Simulation summary

With PBEsol ΔSCF on r²SCAN+rVV10 geometries, we obtain for a P atom (bonded to 3 O and C) of intact adsorbed BuPO3H2 on Ru(0001) with a quarter monolayer of atomic oxygen adsorbed at hcp hollows in a (2×2) arrangement (coverage 0.57 × 10¹⁴ cm⁻²) (remark: not checked against measurements) a core-level P 2p3/2 binding-energy shift (relative to P bonded to 3 O and C in gaseous BuPO3H2, after adding the adsorbate-free surface's work function) of -0.60 eV.